Relaxed structures from a DFT study of these cases:
- a 2-atom In cluster on bare β-Si3N4(0001)
- a single In adatom on bare β-Si3N4(0001)
- a 3-atom In cluster on bare β-Si3N4(0001)
- a 4-atom In cluster on bare β-Si3N4(0001)
- a 5-atom In cluster on bare β-Si3N4(0001)
- a 6-atom In cluster on bare β-Si3N4(0001)

They can include metastable forms and reference structures, such as a clean host or a free molecule. Learned potentials proposed many of the starting structures, and made any amorphous part.

A slab (H18In4N60Si45), relaxed in PBEsol with the first 60 atoms held:
127
Lattice="13.1581 0 0 -6.5791 11.3953 0 0 0 25.8" pbc="T T F"
H 10.907 0.976 2
H 6.859 1.36 2
H 1.971 1.461 2
H 4.328 4.775 2
H 0.28 5.159 2
H 8.55 5.26 2
H -2.251 8.573 2
H 6.859 8.957 2
H 1.971 9.058 2
H 4.547 1.866 2.36
H -0.658 2.726 2.36
H 9.269 3.005 2.36
H -2.032 5.664 2.36
H 5.922 6.525 2.36
H 2.69 6.803 2.36
H 4.547 9.463 2.36
H -0.657 10.323 2.36
H -3.889 10.601 2.36
N 8.772 0 3.197
Si 10.487 0.212 3.197
Si 7.731 1.379 3.197
Si 1.52 2.207 3.197
N -0.204 2.392 3.197
N 4.609 2.426 3.197
N 8.752 2.779 3.197
N 2.193 3.798 3.197
Si 3.908 4.011 3.197
Si 1.152 5.177 3.197
Si 8.099 6.006 3.197
N -1.97 6.225 3.197
N 6.376 6.19 3.197
N 2.173 6.577 3.197
N -4.386 7.597 3.197
Si -2.672 7.809 3.197
Si 7.731 8.975 3.197
Si 1.52 9.804 3.197
N -0.204 9.989 3.197
N 4.609 10.023 3.197
N -4.406 10.375 3.197
N 4.386 0 4.649
N 10.985 1.02 4.649
N 1.97 1.372 4.649
N 6.782 1.406 4.649
Si 5.059 1.591 4.649
Si -1.152 2.42 4.649
Si 9.251 3.586 4.649
N -2.193 3.798 4.649
N 4.406 4.818 4.649
N 0.203 5.205 4.649
N 8.549 5.171 4.649
Si -1.52 5.39 4.649
Si 5.427 6.218 4.649
Si 2.672 7.384 4.649
N 4.386 7.597 4.649
N -2.173 8.617 4.649
N 1.97 8.969 4.649
N 6.782 9.003 4.649
Si 5.059 9.188 4.649
Si -1.152 10.017 4.649
Si -3.908 11.183 4.649
N 8.757 0.002 6.133
Si 10.475 0.203 6.076
Si 7.719 1.413 6.129
Si 1.492 2.208 6.078
N -0.235 2.341 6.121
N 4.634 2.415 6.122
N 8.741 2.812 6.112
N 2.186 3.802 6.123
Si 3.916 3.994 6.104
Si 1.165 5.203 6.079
Si 8.083 6.005 6.074
N -1.938 6.215 6.112
N 6.357 6.186 6.11
N 2.162 6.628 6.126
N 8.767 7.596 6.134
Si -2.665 7.784 6.071
Si 7.74 9.004 6.114
Si 1.493 9.811 6.078
N -0.235 9.97 6.117
N 4.627 10.021 6.108
N -4.404 10.413 6.119
N 4.333 4.848 7.541
N 0.222 5.14 7.541
N 8.597 5.212 7.54
N -2.253 8.644 7.529
N 10.901 1 7.566
N 6.796 1.337 7.592
N 2.024 1.431 7.552
Si 5.08 1.638 7.648
Si 9.258 3.563 7.645
N -2.184 3.786 7.584
Si -1.511 5.372 7.632
Si 5.388 6.212 7.577
N 1.983 9.039 7.57
N 6.826 9.011 7.581
Si 5.1 9.209 7.596
Si -1.173 10.008 7.612
Si -3.94 11.186 7.637
N 4.375 0.023 7.713
Si -1.17 2.388 7.653
Si 2.646 7.412 7.655
N 4.385 7.623 7.653
Si 1.318 2.398 8.77
Si 1.349 5.264 8.805
Si 8.013 6.177 8.794
Si -2.717 7.577 8.772
Si 1.295 9.985 8.813
Si 3.793 11.355 8.8
N 8.764 2.814 9.043
N -1.937 6.193 9.044
N 6.377 6.237 9.006
Si 7.746 1.509 9.098
N -0.264 2.33 9.069
N 4.644 2.507 9.06
Si 3.927 4.059 9.074
N 2.159 6.638 9.073
Si 7.734 9.111 9.115
N -0.309 9.957 9.079
N 4.612 9.961 9.072
N -4.339 10.403 9.088
N 2.143 3.814 9.269
N -4.358 7.613 9.287
N 2.164 11.373 9.321
In -2.378 11.184 10.389
In 5.662 8.269 10.517
In 6.194 2.669 10.77
In 5.127 5.461 10.879

A slab (H18In4N60Si45), relaxed in rev-vdW-DF2 with the first 60 atoms held:
127
Lattice="13.1581 0 0 -6.5791 11.3953 0 0 0 25.8" pbc="T T F"
H 10.907 0.976 2
H 6.859 1.36 2
H 1.971 1.461 2
H 4.328 4.775 2
H 0.28 5.159 2
H 8.55 5.26 2
H -2.251 8.573 2
H 6.859 8.957 2
H 1.971 9.058 2
H 4.547 1.866 2.36
H -0.658 2.726 2.36
H 9.269 3.005 2.36
H -2.032 5.664 2.36
H 5.922 6.525 2.36
H 2.69 6.803 2.36
H 4.547 9.463 2.36
H -0.657 10.323 2.36
H -3.889 10.601 2.36
N 8.772 0 3.197
Si 10.487 0.212 3.197
Si 7.731 1.379 3.197
Si 1.52 2.207 3.197
N -0.204 2.392 3.197
N 4.609 2.426 3.197
N 8.752 2.779 3.197
N 2.193 3.798 3.197
Si 3.908 4.011 3.197
Si 1.152 5.177 3.197
Si 8.099 6.006 3.197
N -1.97 6.225 3.197
N 6.376 6.19 3.197
N 2.173 6.577 3.197
N -4.386 7.597 3.197
Si -2.672 7.809 3.197
Si 7.731 8.975 3.197
Si 1.52 9.804 3.197
N -0.204 9.989 3.197
N 4.609 10.023 3.197
N -4.406 10.375 3.197
N 4.386 0 4.649
N 10.985 1.02 4.649
N 1.97 1.372 4.649
N 6.782 1.406 4.649
Si 5.059 1.591 4.649
Si -1.152 2.42 4.649
Si 9.251 3.586 4.649
N -2.193 3.798 4.649
N 4.406 4.818 4.649
N 0.203 5.205 4.649
N 8.549 5.171 4.649
Si -1.52 5.39 4.649
Si 5.427 6.218 4.649
Si 2.672 7.384 4.649
N 4.386 7.597 4.649
N -2.173 8.617 4.649
N 1.97 8.969 4.649
N 6.782 9.003 4.649
Si 5.059 9.188 4.649
Si -1.152 10.017 4.649
Si -3.908 11.183 4.649
N 8.756 0.002 6.131
Si 10.476 0.201 6.08
Si 7.719 1.414 6.134
Si 1.493 2.208 6.084
N -0.235 2.342 6.126
N 4.638 2.412 6.131
N 8.741 2.815 6.119
N 2.188 3.802 6.123
Si 3.921 3.993 6.111
Si 1.166 5.204 6.084
Si 8.081 6.004 6.082
N -1.935 6.215 6.118
N 6.353 6.181 6.118
N 2.163 6.628 6.13
N 8.768 7.595 6.135
Si -2.663 7.784 6.077
Si 7.739 9.004 6.12
Si 1.491 9.809 6.085
N -0.239 9.967 6.124
N 4.631 10.02 6.114
N -4.404 10.414 6.125
N -2.253 8.636 7.545
N 10.9 0.997 7.572
N 6.803 1.344 7.605
N 2.019 1.433 7.565
N -2.184 3.787 7.59
N 4.334 4.839 7.559
N 0.229 5.14 7.551
N 8.589 5.215 7.555
Si -1.503 5.371 7.64
Si 5.39 6.206 7.594
N 1.983 9.039 7.578
N 6.829 9.009 7.593
Si 5.103 9.206 7.605
Si -1.172 10.002 7.627
Si -3.937 11.189 7.645
N 4.378 0.02 7.718
Si 5.085 1.636 7.666
Si -1.174 2.384 7.66
Si 9.256 3.569 7.654
Si 2.645 7.414 7.663
N 4.385 7.619 7.657
Si 1.314 2.381 8.802
Si 1.335 5.268 8.836
Si 8.009 6.159 8.833
Si -2.705 7.574 8.802
Si 1.307 9.967 8.846
Si 3.809 11.371 8.832
N 6.37 6.237 9.033
Si 7.752 1.511 9.116
N -0.273 2.323 9.085
N 4.648 2.498 9.089
N 8.772 2.816 9.058
Si 3.928 4.045 9.093
N -1.927 6.185 9.062
N 2.16 6.639 9.088
Si 7.734 9.112 9.132
N -0.301 9.952 9.094
N 4.616 9.967 9.079
N -4.348 10.408 9.097
N 2.137 3.811 9.282
N -4.354 7.607 9.301
N 2.17 11.372 9.332
In -2.427 11.153 10.48
In 5.661 8.309 10.598
In 6.22 2.658 10.846
In 5.092 5.468 10.94

A slab (H18In4N60Si45), relaxed in PBEsol with the first 60 atoms held:
127
Lattice="13.1581 0 0 -6.5791 11.3953 0 0 0 25.8" pbc="T T F"
H 10.907 0.976 2
H 6.859 1.36 2
H 1.971 1.461 2
H 4.328 4.775 2
H 0.28 5.159 2
H 8.55 5.26 2
H -2.251 8.573 2
H 6.859 8.957 2
H 1.971 9.058 2
H 4.547 1.866 2.36
H -0.658 2.726 2.36
H 9.269 3.005 2.36
H -2.032 5.664 2.36
H 5.922 6.525 2.36
H 2.69 6.803 2.36
H 4.547 9.463 2.36
H -0.657 10.323 2.36
H -3.889 10.601 2.36
N 8.772 0 3.197
Si 10.487 0.212 3.197
Si 7.731 1.379 3.197
Si 1.52 2.207 3.197
N -0.204 2.392 3.197
N 4.609 2.426 3.197
N 8.752 2.779 3.197
N 2.193 3.798 3.197
Si 3.908 4.011 3.197
Si 1.152 5.177 3.197
Si 8.099 6.006 3.197
N -1.97 6.225 3.197
N 6.376 6.19 3.197
N 2.173 6.577 3.197
N -4.386 7.597 3.197
Si -2.672 7.809 3.197
Si 7.731 8.975 3.197
Si 1.52 9.804 3.197
N -0.204 9.989 3.197
N 4.609 10.023 3.197
N -4.406 10.375 3.197
N 4.386 0 4.649
N 10.985 1.02 4.649
N 1.97 1.372 4.649
N 6.782 1.406 4.649
Si 5.059 1.591 4.649
Si -1.152 2.42 4.649
Si 9.251 3.586 4.649
N -2.193 3.798 4.649
N 4.406 4.818 4.649
N 0.203 5.205 4.649
N 8.549 5.171 4.649
Si -1.52 5.39 4.649
Si 5.427 6.218 4.649
Si 2.672 7.384 4.649
N 4.386 7.597 4.649
N -2.173 8.617 4.649
N 1.97 8.969 4.649
N 6.782 9.003 4.649
Si 5.059 9.188 4.649
Si -1.152 10.017 4.649
Si -3.908 11.183 4.649
Si 10.509 0.189 6.085
Si 7.75 1.394 6.074
Si 1.486 2.203 6.082
N -0.241 2.355 6.128
N 4.652 2.425 6.112
N 8.745 2.816 6.12
N 2.185 3.789 6.13
Si 3.91 3.989 6.074
Si 1.149 5.189 6.112
Si 8.083 6.011 6.078
N -1.941 6.215 6.122
N 6.355 6.156 6.115
N 2.171 6.59 6.099
N -4.392 7.609 6.137
Si -2.656 7.796 6.11
Si 7.74 9.008 6.083
Si 1.502 9.795 6.109
N -0.219 9.981 6.101
N 4.651 10.009 6.126
N -4.425 10.424 6.123
N 2.207 11.391 6.138
N 6.808 1.313 7.536
N 4.323 4.832 7.545
N 4.376 0.024 7.589
N 10.934 0.997 7.582
N 2.012 1.436 7.559
Si 5.084 1.602 7.635
Si 9.244 3.603 7.648
N -2.191 3.796 7.625
N 0.248 5.182 7.585
N 8.622 5.244 7.554
Si -1.495 5.383 7.622
Si 5.425 6.187 7.635
Si 2.681 7.382 7.569
N 4.399 7.585 7.586
N -2.228 8.64 7.556
N 1.962 8.984 7.568
N 6.808 8.966 7.571
Si 5.071 9.167 7.638
Si -1.177 10.037 7.568
Si -3.913 11.212 7.642
Si -1.161 2.403 7.665
Si 7.962 1.44 8.776
Si 1.346 2.384 8.807
Si 3.854 3.756 8.778
Si 7.927 6.199 8.778
Si -5.182 9.057 8.807
Si 3.813 11.346 8.811
N -1.936 6.262 9.037
N 2.261 6.581 9.024
N -0.247 10.031 8.993
N -0.243 2.389 9.083
N 4.677 2.399 9.064
N 8.753 2.816 9.057
Si 1.184 5.25 9.088
N 6.337 6.186 9.057
Si -2.608 7.812 9.054
Si 1.407 9.755 9.055
N 4.537 9.91 9.088
N -4.355 10.42 9.078
N 2.216 3.788 9.294
N -4.383 7.609 9.291
N 2.163 11.386 9.288
In 2.735 8.027 10.604
In -0.549 6.171 10.722
In -1.429 9.516 10.768
In 0.584 8.354 12.536

A slab (H18In4N60Si45), relaxed in rev-vdW-DF2 with the first 60 atoms held:
127
Lattice="13.1581 0 0 -6.5791 11.3953 0 0 0 25.8" pbc="T T F"
H 10.907 0.976 2
H 6.859 1.36 2
H 1.971 1.461 2
H 4.328 4.775 2
H 0.28 5.159 2
H 8.55 5.26 2
H -2.251 8.573 2
H 6.859 8.957 2
H 1.971 9.058 2
H 4.547 1.866 2.36
H -0.658 2.726 2.36
H 9.269 3.005 2.36
H -2.032 5.664 2.36
H 5.922 6.525 2.36
H 2.69 6.803 2.36
H 4.547 9.463 2.36
H -0.657 10.323 2.36
H -3.889 10.601 2.36
N 8.772 0 3.197
Si 10.487 0.212 3.197
Si 7.731 1.379 3.197
Si 1.52 2.207 3.197
N -0.204 2.392 3.197
N 4.609 2.426 3.197
N 8.752 2.779 3.197
N 2.193 3.798 3.197
Si 3.908 4.011 3.197
Si 1.152 5.177 3.197
Si 8.099 6.006 3.197
N -1.97 6.225 3.197
N 6.376 6.19 3.197
N 2.173 6.577 3.197
N -4.386 7.597 3.197
Si -2.672 7.809 3.197
Si 7.731 8.975 3.197
Si 1.52 9.804 3.197
N -0.204 9.989 3.197
N 4.609 10.023 3.197
N -4.406 10.375 3.197
N 4.386 0 4.649
N 10.985 1.02 4.649
N 1.97 1.372 4.649
N 6.782 1.406 4.649
Si 5.059 1.591 4.649
Si -1.152 2.42 4.649
Si 9.251 3.586 4.649
N -2.193 3.798 4.649
N 4.406 4.818 4.649
N 0.203 5.205 4.649
N 8.549 5.171 4.649
Si -1.52 5.39 4.649
Si 5.427 6.218 4.649
Si 2.672 7.384 4.649
N 4.386 7.597 4.649
N -2.173 8.617 4.649
N 1.97 8.969 4.649
N 6.782 9.003 4.649
Si 5.059 9.188 4.649
Si -1.152 10.017 4.649
Si -3.908 11.183 4.649
Si 10.508 0.189 6.091
Si 7.749 1.397 6.081
Si 1.485 2.202 6.089
N -0.242 2.355 6.134
N 4.653 2.422 6.12
N 8.745 2.818 6.126
N 2.185 3.79 6.133
Si 3.913 3.988 6.081
Si 1.15 5.192 6.118
Si 8.081 6.01 6.085
N -1.942 6.212 6.125
N 6.352 6.157 6.122
N 2.173 6.592 6.104
N -4.391 7.609 6.14
Si -2.654 7.795 6.115
Si 7.741 9.01 6.089
Si 1.5 9.795 6.115
N -0.222 9.981 6.105
N 4.652 10.008 6.132
N -4.422 10.426 6.13
N 2.206 11.391 6.14
N 4.378 0.021 7.6
N 10.933 0.991 7.594
N 6.813 1.32 7.551
N 2.006 1.439 7.574
Si 5.089 1.6 7.646
N -2.191 3.794 7.629
N 4.325 4.825 7.559
N 0.249 5.191 7.597
N 8.613 5.245 7.567
Si -1.494 5.381 7.627
Si 5.421 6.185 7.646
Si 2.675 7.387 7.582
N 4.397 7.587 7.596
N -2.221 8.63 7.57
N 1.956 8.986 7.58
N 6.815 8.97 7.584
Si 5.077 9.168 7.648
Si -1.174 10.03 7.581
Si -1.165 2.397 7.675
Si 9.241 3.608 7.658
Si -3.914 11.218 7.653
Si 7.952 1.443 8.812
Si 1.346 2.375 8.842
Si 3.862 3.767 8.815
Si 7.928 6.184 8.814
Si -5.194 9.062 8.844
Si 3.824 11.355 8.846
N -1.95 6.243 9.047
N 2.265 6.592 9.044
N -0.251 10.032 9.013
N -0.248 2.391 9.1
N 4.668 2.393 9.08
N 8.758 2.817 9.073
Si 1.185 5.271 9.104
N 6.331 6.192 9.074
Si -2.598 7.803 9.074
Si 1.403 9.739 9.086
N 4.548 9.911 9.104
N -4.348 10.421 9.097
N 2.213 3.794 9.311
N -4.385 7.608 9.305
N 2.166 11.386 9.306
In 2.863 8.049 10.649
In -0.607 6.106 10.796
In -1.495 9.626 10.819
In 0.599 8.345 12.622

A slab (H18In5N60Si45, net moment 1 μB), relaxed in r2SCAN+rVV10 with the first 60 atoms held:
128
Lattice="13.1581 0 0 -6.5791 11.3953 0 0 0 25.8" pbc="T T F"
H 10.907 0.976 2
H 6.859 1.36 2
H 1.971 1.461 2
H 4.328 4.775 2
H 0.28 5.159 2
H 8.55 5.26 2
H -2.251 8.573 2
H 6.859 8.957 2
H 1.971 9.058 2
H 4.547 1.866 2.36
H -0.658 2.726 2.36
H 9.269 3.005 2.36
H -2.032 5.664 2.36
H 5.922 6.525 2.36
H 2.69 6.803 2.36
H 4.547 9.463 2.36
H -0.657 10.323 2.36
H -3.889 10.601 2.36
N 8.772 0 3.197
Si 10.487 0.212 3.197
Si 7.731 1.379 3.197
Si 1.52 2.207 3.197
N -0.204 2.392 3.197
N 4.609 2.426 3.197
N 8.752 2.779 3.197
N 2.193 3.798 3.197
Si 3.908 4.011 3.197
Si 1.152 5.177 3.197
Si 8.099 6.006 3.197
N -1.97 6.225 3.197
N 6.376 6.19 3.197
N 2.173 6.577 3.197
N -4.386 7.597 3.197
Si -2.672 7.809 3.197
Si 7.731 8.975 3.197
Si 1.52 9.804 3.197
N -0.204 9.989 3.197
N 4.609 10.023 3.197
N -4.406 10.375 3.197
N 4.386 0 4.649
N 10.985 1.02 4.649
N 1.97 1.372 4.649
N 6.782 1.406 4.649
Si 5.059 1.591 4.649
Si -1.152 2.42 4.649
Si 9.251 3.586 4.649
N -2.193 3.798 4.649
N 4.406 4.818 4.649
N 0.203 5.205 4.649
N 8.549 5.171 4.649
Si -1.52 5.39 4.649
Si 5.427 6.218 4.649
Si 2.672 7.384 4.649
N 4.386 7.597 4.649
N -2.173 8.617 4.649
N 1.97 8.969 4.649
N 6.782 9.003 4.649
Si 5.059 9.188 4.649
Si -1.152 10.017 4.649
Si -3.908 11.183 4.649
Si 10.495 0.181 6.071
Si 7.732 1.393 6.106
Si 1.498 2.221 6.066
N -0.234 2.367 6.115
N 4.622 2.417 6.1
N 8.761 2.789 6.098
N 2.184 3.803 6.114
Si 3.917 4 6.109
Si 1.165 5.202 6.103
Si 8.073 6.004 6.095
N -1.951 6.226 6.088
N 6.352 6.188 6.114
N 2.172 6.613 6.112
N -4.386 7.603 6.118
Si -2.673 7.797 6.062
Si 7.742 8.999 6.073
Si 1.488 9.802 6.072
N -0.234 9.962 6.114
N 4.644 9.999 6.123
N -4.425 10.418 6.115
N 2.192 11.386 6.126
N 10.925 1.016 7.548
N 1.977 1.437 7.545
N 4.356 4.818 7.55
N 8.593 5.21 7.521
Si -1.485 5.4 7.548
N -2.228 8.613 7.537
N 6.809 8.916 7.547
N 2.003 9.016 7.543
N 4.372 0.006 7.595
N 6.806 1.378 7.556
Si 5.065 1.598 7.594
Si -1.172 2.397 7.614
Si 9.239 3.595 7.573
N -2.184 3.807 7.631
N 0.231 5.211 7.552
Si 5.438 6.166 7.626
Si 2.643 7.382 7.617
Si 5.086 9.173 7.646
Si -1.177 10.018 7.629
Si -3.928 11.22 7.638
N 4.383 7.575 7.715
Si 1.374 2.441 8.763
Si -2.738 7.594 8.779
Si -5.184 9.058 8.772
Si 1.331 9.97 8.784
Si 3.83 11.352 8.774
N 4.606 2.428 9.002
N -0.244 2.455 9.046
N 8.783 2.784 8.999
Si 8.088 5.954 9.037
N 6.412 6.092 9.032
N -1.97 6.181 8.995
N 2.126 6.63 9.049
N -0.256 9.984 9.041
N -4.417 10.439 9.041
Si 7.727 1.471 9.057
Si 3.953 4.008 9.073
Si 1.127 5.268 9.082
N 4.635 9.985 9.053
N 2.186 3.831 9.217
N -4.376 7.624 9.239
N 2.19 11.384 9.243
In -1.009 4.396 10.41
In 3.798 7.088 10.505
In 9.274 4.266 10.591
In 5.705 1.627 10.752
In 5.816 4.8 10.819

A slab (H18In5N60Si45, net moment 1 μB), relaxed in r2SCAN+rVV10 with the first 60 atoms held:
128
Lattice="13.1581 0 0 -6.5791 11.3953 0 0 0 25.8" pbc="T T F"
H 10.907 0.976 2
H 6.859 1.36 2
H 1.971 1.461 2
H 4.328 4.775 2
H 0.28 5.159 2
H 8.55 5.26 2
H -2.251 8.573 2
H 6.859 8.957 2
H 1.971 9.058 2
H 4.547 1.866 2.36
H -0.658 2.726 2.36
H 9.269 3.005 2.36
H -2.032 5.664 2.36
H 5.922 6.525 2.36
H 2.69 6.803 2.36
H 4.547 9.463 2.36
H -0.657 10.323 2.36
H -3.889 10.601 2.36
N 8.772 0 3.197
Si 10.487 0.212 3.197
Si 7.731 1.379 3.197
Si 1.52 2.207 3.197
N -0.204 2.392 3.197
N 4.609 2.426 3.197
N 8.752 2.779 3.197
N 2.193 3.798 3.197
Si 3.908 4.011 3.197
Si 1.152 5.177 3.197
Si 8.099 6.006 3.197
N -1.97 6.225 3.197
N 6.376 6.19 3.197
N 2.173 6.577 3.197
N -4.386 7.597 3.197
Si -2.672 7.809 3.197
Si 7.731 8.975 3.197
Si 1.52 9.804 3.197
N -0.204 9.989 3.197
N 4.609 10.023 3.197
N -4.406 10.375 3.197
N 4.386 0 4.649
N 10.985 1.02 4.649
N 1.97 1.372 4.649
N 6.782 1.406 4.649
Si 5.059 1.591 4.649
Si -1.152 2.42 4.649
Si 9.251 3.586 4.649
N -2.193 3.798 4.649
N 4.406 4.818 4.649
N 0.203 5.205 4.649
N 8.549 5.171 4.649
Si -1.52 5.39 4.649
Si 5.427 6.218 4.649
Si 2.672 7.384 4.649
N 4.386 7.597 4.649
N -2.173 8.617 4.649
N 1.97 8.969 4.649
N 6.782 9.003 4.649
Si 5.059 9.188 4.649
Si -1.152 10.017 4.649
Si -3.908 11.183 4.649
N 8.781 0.011 6.117
Si 10.513 0.178 6.107
Si 7.752 1.395 6.065
Si 1.51 2.212 6.066
N -0.21 2.38 6.09
N 4.646 2.418 6.113
N 8.745 2.819 6.116
N 2.19 3.796 6.127
Si 3.918 3.989 6.07
Si 1.157 5.201 6.105
Si 8.072 6.018 6.067
N -1.959 6.216 6.099
N 6.35 6.158 6.11
N 2.177 6.59 6.092
N 8.762 7.61 6.128
Si -2.663 7.804 6.108
Si 7.735 9.013 6.082
Si 1.501 9.811 6.089
N -0.225 9.984 6.11
N 4.647 10.003 6.118
N -4.417 10.425 6.122
N 6.826 1.378 7.548
N 4.321 4.84 7.531
N 8.59 5.233 7.543
N 2.008 9 7.511
N 4.395 0.009 7.613
N 10.987 0.982 7.567
N 1.994 1.442 7.556
Si 5.087 1.595 7.64
Si -1.16 2.381 7.55
Si 9.253 3.627 7.605
N -2.178 3.787 7.606
N 0.235 5.213 7.569
Si -1.502 5.399 7.574
Si 5.412 6.2 7.627
Si 2.68 7.398 7.557
N 4.394 7.592 7.596
N -2.218 8.603 7.568
N 6.8 8.954 7.556
Si -1.167 10.002 7.606
Si -3.906 11.211 7.648
Si 5.055 9.19 7.653
Si 8.004 1.413 8.754
Si 1.37 2.427 8.78
Si 3.853 3.79 8.772
Si 7.91 6.201 8.767
Si -5.207 9.064 8.797
N 4.641 2.419 9.036
N -0.241 2.462 9
N 8.846 2.79 9.042
N -2.012 6.167 9.002
N 6.329 6.156 9.036
N 2.209 6.635 9.009
Si 1.512 9.813 8.97
N -0.168 9.947 8.993
Si 10.581 0.12 9.072
Si 1.158 5.324 9.078
Si -2.616 7.752 9.064
N 4.581 9.956 9.08
N -4.404 10.431 9.051
N 8.789 0.003 9.2
N 2.206 3.835 9.259
N 8.751 7.608 9.257
In 10.876 2.4 10.405
In -1.037 4.958 10.607
In 2.798 8.116 10.584
In -0.872 8.754 10.662
In 0.847 6.735 12.246

A slab (H18In5N60Si45, net moment 1 μB), relaxed in r2SCAN+rVV10 with the first 60 atoms held:
128
Lattice="13.1581 0 0 -6.5791 11.3953 0 0 0 25.8" pbc="T T F"
H 10.907 0.976 2
H 6.859 1.36 2
H 1.971 1.461 2
H 4.328 4.775 2
H 0.28 5.159 2
H 8.55 5.26 2
H -2.251 8.573 2
H 6.859 8.957 2
H 1.971 9.058 2
H 4.547 1.866 2.36
H -0.658 2.726 2.36
H 9.269 3.005 2.36
H -2.032 5.664 2.36
H 5.922 6.525 2.36
H 2.69 6.803 2.36
H 4.547 9.463 2.36
H -0.657 10.323 2.36
H -3.889 10.601 2.36
N 8.772 0 3.197
Si 10.487 0.212 3.197
Si 7.731 1.379 3.197
Si 1.52 2.207 3.197
N -0.204 2.392 3.197
N 4.609 2.426 3.197
N 8.752 2.779 3.197
N 2.193 3.798 3.197
Si 3.908 4.011 3.197
Si 1.152 5.177 3.197
Si 8.099 6.006 3.197
N -1.97 6.225 3.197
N 6.376 6.19 3.197
N 2.173 6.577 3.197
N -4.386 7.597 3.197
Si -2.672 7.809 3.197
Si 7.731 8.975 3.197
Si 1.52 9.804 3.197
N -0.204 9.989 3.197
N 4.609 10.023 3.197
N -4.406 10.375 3.197
N 4.386 0 4.649
N 10.985 1.02 4.649
N 1.97 1.372 4.649
N 6.782 1.406 4.649
Si 5.059 1.591 4.649
Si -1.152 2.42 4.649
Si 9.251 3.586 4.649
N -2.193 3.798 4.649
N 4.406 4.818 4.649
N 0.203 5.205 4.649
N 8.549 5.171 4.649
Si -1.52 5.39 4.649
Si 5.427 6.218 4.649
Si 2.672 7.384 4.649
N 4.386 7.597 4.649
N -2.173 8.617 4.649
N 1.97 8.969 4.649
N 6.782 9.003 4.649
Si 5.059 9.188 4.649
Si -1.152 10.017 4.649
Si -3.908 11.183 4.649
N 8.772 0.007 6.117
Si 10.486 0.2 6.062
Si 7.742 1.402 6.072
Si 1.488 2.204 6.072
N -0.233 2.366 6.113
N 4.643 2.401 6.123
N 8.732 2.821 6.114
N 2.192 3.788 6.127
Si 3.916 3.979 6.071
Si 1.154 5.193 6.104
Si 8.077 6.02 6.066
N -1.958 6.216 6.098
N 6.345 6.165 6.115
N 2.184 6.588 6.101
N 8.764 7.602 6.114
Si -2.662 7.799 6.109
Si 7.745 9 6.104
Si 1.494 9.803 6.095
N -0.228 9.986 6.114
N 4.628 10.024 6.088
N -4.406 10.412 6.112
N 10.93 1.018 7.536
N 6.809 1.321 7.548
N 2 1.417 7.545
N 4.344 4.815 7.549
N 8.555 5.236 7.545
N 2.019 9.013 7.519
Si 5.097 9.199 7.549
Si 5.086 1.575 7.646
Si -1.178 2.422 7.626
Si 9.228 3.624 7.636
N 10.949 3.802 7.591
N 0.223 5.176 7.552
Si -1.517 5.394 7.586
Si 5.408 6.196 7.616
Si 2.66 7.397 7.577
N 4.395 7.606 7.635
N -2.219 8.611 7.555
N 6.812 9.007 7.553
Si -1.138 9.962 7.627
Si -3.937 11.177 7.62
N -2.196 11.371 7.718
Si 10.422 0 8.778
Si 7.976 1.463 8.772
Si 1.329 2.374 8.783
Si 3.829 3.756 8.774
Si 7.951 6.238 8.766
N -0.259 2.397 9.041
N 8.743 2.844 9.042
Si 1.146 5.269 9.049
N -1.98 6.213 8.998
N 6.334 6.249 9.047
N 2.193 6.586 9.002
Si 1.515 9.754 9.037
N -0.164 9.891 9.031
N 4.615 9.986 8.993
N 4.63 2.387 9.052
Si -2.624 7.794 9.076
Si 7.704 9.064 9.089
N -4.449 10.423 9.052
N 8.785 0.03 9.237
N 2.189 3.788 9.241
N -4.391 7.626 9.225
In 5.534 8.215 10.413
In -2.757 10.896 10.495
In 2.629 8.056 10.627
In -0.916 5.321 10.733
In -0.736 8.574 10.807
